First-principles data

| formula | symmetry | theory | atomic volume [Å3/atom] |
|---|---|---|---|
| hexagonal N$_3$Nb$_2$Ta | P6$_3$mc | MACE-MPA-0 (machine-learned potential) | 13 |
| monoclinic CFe$_2$Si$_2$Y$_2$ | C2/m | PET-OMat-S (machine-learned potential) | 15 |
| tetragonal zinc gallium selenide | P$\bar{4}$2m | r2SCAN50 | 23 |
| CdHg3TeSSe2 | Amm2 | SevenNet-0 (machine-learned potential) | 31 |